First-principles data

Calculations on Ba₂SrMgSi₂O₈ (P3̄m1) with a fit to the RPA's screening (on r2SCAN's bands) yield a reciprocal screening length of 1.41 Å⁻¹.
With a fit to the RPA's screening (on r2SCAN's bands), we obtain for Bi₂Mg₈Te₅ (I4̄m2) a reciprocal screening length of 1.07 Å⁻¹.
Calculations on ordered Hf₀.₅Zr₀.₅O₂ (P2₁) with a fit to the RPA's screening (on r2SCAN's bands) yield a reciprocal screening length of 1.48 Å⁻¹.
Calculations on sphalerite zinc telluride with a fit to the RPA's screening (on r2SCAN's bands) yield a reciprocal screening length of 1.17 Å⁻¹.
With a fit to the RPA's screening (on r2SCAN's bands), we obtain for In₁₂Ga₁₁Sn₂P₂₃ (Pmm2) a reciprocal screening length of 1.20 Å⁻¹.
With a fit to the RPA's screening (on r2SCAN's bands), we obtain for Sc₄Se₃SCl₄ (Pm) a reciprocal screening length of 1.25 Å⁻¹.
Calculations on CdIn₂SnP₄ (I4̄) with a fit to the RPA's screening (on r2SCAN's bands) yield a reciprocal screening length of 1.19 Å⁻¹.
With a fit to the RPA's screening (on r2SCAN's bands), we obtain for BeGaAlGeN4 (Pc) a reciprocal screening length of 1.42 Å⁻¹.
With a fit to the RPA's screening (on r2SCAN's bands), we obtain for magnesium disulfate (MgS₂O₇) (Pa3̄) a reciprocal screening length of 1.35 Å⁻¹.
Calculations on orthorhombic caesium lead bromide with a fit to the RPA's screening (on r2SCAN's bands) yield a reciprocal screening length of 1.10 Å⁻¹.
Calculations on TlNbF₆ (R3̄) with a fit to the RPA's screening (on r2SCAN's bands) yield a reciprocal screening length of 1.35 Å⁻¹.
Calculations on BiSnI₅ (C2/m) with a fit to the RPA's screening (on r2SCAN's bands) yield a reciprocal screening length of 1.11 Å⁻¹.